When MgTa2O4 (Pmma) (spin-paired calculation) is calculated with r²SCAN, the formation energy is -2.71 eV/atom.
We ran r²SCAN on LiPtIn (Fdd2) and found that its formation energy is -0.59 eV/atom.
We ran r2SCANh on ZnAl2SnN4 (I-4) and found that its formation energy is -0.86 eV/atom.
When NaAu3Hf3O8 (R-3m) is calculated with r²SCAN, the formation energy is -2.36 eV/atom.
We ran r2SCAN+rVV10 on SrCrO2 (P4/mmm) and found that its formation energy is -2.58 eV/atom.
We ran r²SCAN on Mn2VSe3 (R3m) and found that its formation energy is -0.94 eV/atom.
When MgNiPt2 (I4/mmm) is calculated with PBE, the formation energy is -0.45 eV/atom.
When Cs3Gd2O5 (Pm) is calculated with r²SCAN, the formation energy is -2.44 eV/atom.